First-principles data

| crystal | symmetry | functional | remark | result |
|---|---|---|---|---|
| Ni6In2AlSn3 | Pmm2 | r2SCAN | - | formation energy -0.25 eV per atom |
| LaPt2P2 | I4/mmm | r2SCAN | - | calculated band gap 0.00 eV |
| BaLaMnSe3 | Cmcm | r²SCAN+rVV10 | - | log moment slope with log volume 0.21; hydrostatic bulk modulus 43.5 GPa |
| LiW6CCl18 | P1 | r²SCAN+U | - | elastic constant (C11) 21.7 GPa; elastic constant (C12) 4.6 GPa; elastic constant (C13) 6.9 GPa; elastic constant (C22) 20.0 GPa; elastic constant (C23) 6.1 GPa; elastic constant (C33) 35.5 GPa |
| Y8CuAl2 | C2/m | r2SCAN | - | quadrupole coupling size (Al) 4.18 MHz; highest NQR line (Al) 1.15 MHz |
| Li2VOF4 | Cc | r²SCAN+U | - | mean Bader basin volume (Li) 3.0 Å³; mean Bader basin volume (V) 7.0 Å³; mean Bader basin volume (O) 14.4 Å³; mean Bader basin volume (F) 14.9 Å³ |
| C6H2CaO4S | Pbcm | r²SCAN+rVV10 | - | electrons per atom (filled shells, S 3p) 3.7; band centre from the valence band top (filled shells, S 3p) -3.02 eV |
| RbSmCdCl6 | P-31c | r²SCAN+rVV10 | 4f levels left out | energy above hull 55 meV/atom; density 3.23 g/cm³ |